Simulation summary

compound & symmetry & system & method & remark & result \\
\hline
Mg2GeO4 & Fd-3m & wavelength: 193, thickness: 1200, diameter: 40, bias: 3, gap: HSE06, bands: semilocal, shift: 1 & HSE06, with r2SCAN's spin-orbit correction and a shift set by hand & with an input set by hand & calculated photodiode Eg 6.21 eV \\
CuHg2BS4 & No. 82 & - & r2SCAN+rVV10 & - & bulk modulus 85 GPa \\
Li2PdO3 & No. 12 & (131) facet & DFT (r2SCAN) & - & surface energy σ 1.3 J m⁻² \\
Cu2ZrGa & No. 225 & - & DFT (r2SCAN) & - & rigidity modulus 44 GPa; E-modulus 120 GPa \\
ScSbTe3 & No. 160 & - & r2SCAN+rVV10 & - & calculated band gap 0.7 eV \\
MgPd2In3 & No. 63 & - & DFT (r2SCAN) & - & rigidity modulus 40 GPa; E-modulus 101 GPa \\
Hf2Cr2C3 & No. 12 & - & DFT (r2SCAN) & - & rigidity modulus 146 GPa; E-modulus 349 GPa \\
LaCuSe2 & No. 14 & - & hybrid DFT (HSE06) & - & calculated direct band gap 1.72 eV \\
SrTe2 & No. 140 & - & rev-vdW-DF2 & - & formation energy -1.2 eV per atom \\
pyrite-type stannic oxide & No. 205 & - & DFT (r2SCAN) & - & magnetic moment 0.0 Bohr magnetons per atom \\
ThCu2In & No. 225 & - & DFT (r2SCAN) & - & density ρ 10.02 g/cm3; energy above the convex hull of competing phases 51 meV atom⁻¹; cohesive energy of the solid 4.29 eV per atom; N(EF) 0.43 per eV per atom \\
Mg2ZnAs2 & No. 156 & temperature: 900, carriers: electrons, doping: 19 & phonons at Γ and the response to a field (r2SCAN+rVV10) & - & static dielectric constant εs (AMSET input) 24.7; effective polar optical phonon energy 30 meV \\